Computed values

Q: What does MGGAC give for fergusonite LuNbO4 (C2/c)?
A: The hole mass (harmonic mean over directions) is 1.780 m_e.

Task: estimate the HSE06 result for hexagonal SnMgSeTe (P6<sub>3</sub>mc, No. 186).
Answer: hole mass (harmonic mean over directions) 0.447 m_e

Task: estimate the BEEF-vdW result for GaVO4 (P2/c) (remark: doubtful).
Answer: hole mass (harmonic mean over directions) 1.126 m_e

Q: What does PBEsol give for BaSbO3 (C2/m) (remark: doubtful)?
A: The hole mass (harmonic mean over directions) is 0.621 m_e.

Task: estimate the PBEsol result for orthorhombic Al<sub>2</sub>NbVO<sub>8</sub> (Pmma, No. 51) (superlattice with 2/2 periodicity).
Answer: hole mass (harmonic mean over directions) 1.579 m_e

Q: What does LDA give for trigonal Y<sub>2</sub>InGaC<sub>2</sub>O<sub>2</sub> (P3m1, No. 156) (superlattice with 1/1 periodicity)?
A: The hole mass (harmonic mean over directions) is 0.549 m_e.

Q: What does r²SCAN give for ZnCd5Se2Te4 (P3m1)?
A: The hole mass (harmonic mean over directions) is 0.275 m_e.

Task: estimate the r²SCAN result for ZnCdTaN3 (Cm) (2 + 2 superlattice).
Answer: hole mass (harmonic mean over directions) 1.406 m_e

Q: What does HSE06 give for Cs2Au2TeSe (Amm2) (1 + 1 superlattice)?
A: The hole mass (harmonic mean over directions) is 0.752 m_e.

Q: What does rMS-RPBEl give for BeCu2SiS4 (Amm2)?
A: The hole mass (harmonic mean over directions) is 0.615 m_e.

Q: What does SOGGA give for orthorhombic Na<sub>2</sub>GeO<sub>3</sub> (Cmc2<sub>1</sub>, No. 36)?
A: The hole mass (harmonic mean over directions) is 3.294 m_e.

Q: What does PBEsol give for monoclinic Li<sub>2</sub>GeSe<sub>3</sub> (Cc, No. 9)?
A: The hole mass (harmonic mean over directions) is 0.541 m_e.